First-principles data

r2SCAN + one-dimensional multiphonon theory with HSE06 coupling predicts that a hydrogen–aluminum defect pair (H_i–Al_Hf) in monoclinic HfO2 (total magnetization (μB): 1 for q = -1, 0 for q = -2, metastable minimum for q = -1) (remark: one charge is never the lowest (negative U); it has rearranged away from the named sites; one vibration describes it poorly; the host also self-traps holes; from an extrapolated curve; other routes probably dominate; near or past the s-wave limit, so it only shows fast capture; depends on where the coupling is taken; such values missed their lab check badly, and real capture can be far faster) has a direct non-radiative multiphonon capture cross-section for holes at 300 K, defect initially in charge state -2 of 3.2e-14 cm².
HISS + one-dimensional multiphonon theory with HSE06 coupling gives a nitrogen–gallium divacancy (VN–VGa) in wurtzite GaN (net spin moment: 1 μB for charge -1, 0 μB for charge -2) (remark: from an extrapolated curve; other routes probably dominate; such values missed their lab check badly, and real capture can be far faster) a direct non-radiative multiphonon capture cross-section for holes at 300 K, defect initially in charge state -2 of 4.9e-21 cm².
HSE06 + one-dimensional multiphonon theory predicts that an osmium substitutional on zirconium (OsZr) in m-ZrO2 (total magnetization (μB): 1 for q = -3, 0 for q = -4, metastable minimum for q = -4) (remark: one charge is never the lowest (negative U); it has rearranged away from the named sites; the repulsion is overstated; such values missed their lab check badly, and real capture can be far faster) has an electron trapping cross-section at 300 K, direct multiphonon mechanism, trap charge -3 before capture of 3.3e-22 cm², an electron trapping cross-section at 150 K, direct multiphonon mechanism, trap charge -3 before capture of 2e-24 cm², an electron trapping cross-section at 450 K, direct multiphonon mechanism, trap charge -3 before capture of 4.2e-21 cm², an electron capture coefficient C_n at 300 K by direct multiphonon capture, initial charge state -3 of 2.2e-15 cm³/s and an E_σ for electron capture near 300 K, initial charge state q = -3 of 0.18 eV.
HSE06 + one-dimensional multiphonon theory predicts that a silicon–nitrogen divacancy (VSi–VN) in β-Si3N4 (3-coordinate N site, mean N–Si bond length 1.73 Å, spin-only moments 3 μB (charge +2) and 2 μB (charge +1)) (remark: the same atoms are lower as another defect; the spin is unsure; a real capture probably passes through an excited state; such values missed their lab check badly, and real capture can be far faster) has a direct non-radiative multiphonon capture cross-section for holes at 300 K, defect initially in charge state +1 of 3.9e-19 cm², a direct non-radiative multiphonon capture cross-section for holes at 150 K, defect initially in charge state +1 of 2.7e-20 cm², a direct non-radiative multiphonon capture cross-section for holes at 450 K, defect initially in charge state +1 of 1.4e-18 cm², a nonradiative hole capture coefficient at 300 K, direct multiphonon emission, for a centre initially in charge state +1 of 4.5e-12 cm³/s and an E_a of the hole-capture cross-section σ_p(T) around 300 K (initial charge state q = +1) of 0.09 eV.
r2SCAN + one-dimensional multiphonon theory with HSE06 coupling predicts that a magnesium substitutional (MgSi) in c-Si (net spin moment: 1 μB for charge -1, 0 μB for charge -2) (remark: the carrier changes its orbital on the way; from an extrapolated curve; other routes probably dominate; such values missed their lab check badly, and real capture can be far faster) has a direct non-radiative multiphonon capture cross-section for holes at 300 K, defect initially in charge state -2 of 3.1e-23 cm².
r2SCAN + one-dimensional multiphonon theory with HSE06 coupling gives a vacancy of Si next to a vacancy of Si in 4H-SiC (space group P63mc) (on the hexagonal site of Si and the quasi-cubic site of Si, net spin 6 μB at charge -2 and 5 μB at charge -3, in a metastable form at charge -2 and -3) (remark: the same atoms are lower as another defect; the pair isn't bound at some charges; from an extrapolated curve; such values missed their lab check badly, and real capture can be far faster) an electron trapping cross-section at 300 K, direct multiphonon mechanism, trap charge -2 before capture of 1.6e-19 cm².
r2SCAN + one-dimensional multiphonon theory with HSE06 coupling predicts that iridium at an interstitial site (Ir_i) in alpha-Al2O3 (space group R-3c) (net spin moment: 1 μB for charge +2, 0 μB for charge +1) (remark: such values missed their lab check badly, and real capture can be far faster) has a direct non-radiative multiphonon capture cross-section for holes at 300 K, defect initially in charge state +1 of 2.2e-23 cm².
HISS + one-dimensional multiphonon theory with HSE06 coupling gives a zinc vacancy defect (VZn) in wurtzite ZnO (space group P6_3mc) (net spin moment: 1 μB for charge -1, 0 μB for charge -2) (remark: from an extrapolated curve; near or past the s-wave limit, so it only shows fast capture; depends on where the coupling is taken; such values missed their lab check badly, and real capture can be far faster) a direct non-radiative multiphonon capture cross-section for holes at 300 K, defect initially in charge state -2 of 2e-14 cm².
DD-r2SCAN + one-dimensional multiphonon theory with HSE06 coupling gives Os on C's site in C (space group Fd-3m) (net spin 1 μB at charge +1 and 0 μB at charge 0) (remark: from an extrapolated curve; other routes probably dominate; such values missed their lab check badly, and real capture can be far faster) a direct non-radiative multiphonon capture cross-section for holes at 300 K, defect initially in charge state 0 of 2.5e-24 cm².
r2SCAN + one-dimensional multiphonon theory with HSE06 coupling gives a sulfur substitutional on oxygen (SO) in bixbyite In2O3 (space group Ia-3) (net spin moment: 0 μB for charge +2, 1 μB for charge +1) (remark: one charge is never the lowest (negative U); from an extrapolated curve; other routes probably dominate; such values missed their lab check badly, and real capture can be far faster) an electron trapping cross-section at 300 K, direct multiphonon mechanism, trap charge +2 before capture of 1.3e-19 cm².
DD-r2SCAN + one-dimensional multiphonon theory with HSE06 coupling gives a carbon substitutional on oxygen (CO) in monoclinic Ga2O3 (O site surrounded by 3 Ga atoms averaging 1.91 Å away, m_tot(q = +3) = 1 μB, m_tot(q = +2) = 0 μB, q = +3 not in its ground-state configuration) (remark: it has rearranged away from the named sites; one charge is never the lowest (negative U); from an extrapolated curve; other routes probably dominate; such values missed their lab check badly, and real capture can be far faster) an electron trapping cross-section at 300 K, direct multiphonon mechanism, trap charge +3 before capture of 1.5e-18 cm².
r2SCAN + one-dimensional multiphonon theory with HSE06 coupling gives Sb on Si's site in α-quartz SiO2 (space group P3221) (net spin 1 μB at charge 0 and 0 μB at charge -1, in a metastable form at charge 0) (remark: such values missed their lab check badly, and real capture can be far faster) an electron trapping cross-section at 300 K, direct multiphonon mechanism, trap charge 0 before capture of 1.2e-19 cm².